* tetragonal YBi2O4I (space group P4/mmm): HSE06 calculated least direct gap 2.76 eV
* trigonal GaAlPSe (space group P-3m1): HSE06 calculated least direct gap 1.98 eV
* monoclinic Hf3N4 (space group P21/m): r2SCAN calculated least direct gap 1.72 eV; vs measured: Hf3N4 (cubic Th3P4 type, I-43d): band gap = 1.8 eV (nearly direct; spectroscopy combined with theory, soft X-ray spectroscopy)
* hexagonal RbCuSe (space group P63/mmc): HSE06 calculated least direct gap 1.25 eV
* KAcMo2O8 (space group I-4): HSE06 calculated least direct gap 5.23 eV
* calcite CaCO3: r2SCAN+rVV10 calculated least direct gap 5.91 eV
* triclinic Zr5Sn13O36 (space group P-1): HSE06 calculated least direct gap 4.23 eV
* orthorhombic KSnF3 (space group Pnma): HSE06 calculated least direct gap 5.19 eV